compound  system  method  remark  interatomic distance between the reacting molybdenum and chlorine atoms at the transition state [angstrom]  interatomic distance between the reacting molybdenum and tungsten atoms at the transition state [angstrom]  interatomic distance between the reacting chlorine and tungsten atoms at the transition state [angstrom]
bare W(110)  reaction MoOCl4 → MoOCl3* + Cl* at a full inhibitor layer of trimethoxy(propyl)silane (bound by Si(nPr)(OMe)3 → SiC5H13O2* + CH2O* + ½ H2; 2.0 per nm²), less one molecule per cell,, 1.48 nm² cell  r²SCAN+rVV10  an unconfirmed saddle; other bonds change too; the reference layer relaxed to a lower form  2.81  2.69  2.75